## SrAgAl$_2$Si(0 1 0) [Imm2], 10.9 Å film
v2-sregTM results
density of states within about 0.2 eV of the Fermi level: 0.369 states/eV per atom

## TaMn$_4$Al$_3$(1 1 0) [P4/mmm], 6.3 Å film
r²SCAN results
largest spin moment on one atom: 3.765 μB

## BaPdSn [P213], (001) surface, 7.1 Å film
r²SCAN results
remark: doubtful: it includes the strain energy of another functional's geometry
surface energy: 0.8 J/m2

## Hf$_5$Fe$_4$Cu(1 0 1) [P4/mmm], 12.1 Å film
PBEsol results
surface energy: 2.8 J/m2